compound & symmetry & case & method & remark & volume of migration, defined as +∂E$_{m}$/∂p [Å³] & lowest slope of migration energy vs. tensile biaxial strain in the (001) plane among hop orientations [meV/%] & strain derivative of the migration barrier for biaxial strain in the (001) plane (tensile positive), maximum over orientations [meV/%] & (∂E$_{m}$/∂ε)_min over orientations, uniaxial stress along [110], tension positive [meV/%] & largest (most positive) strain coefficient of the migration energy among orientations, under uniaxial tension along [110] [meV/%] \\
\hline
magnesium monoxide (MgO) & Fm$\bar{3}$m, no. 225 & In$_{i}$ diffusion, path: the lowest for long-range travel, charge +1 & r2SCAN meta-GGA & a rival form or path lies close; not checked against measurements & 3.1 & -285 & 75 & -179 & 36 \\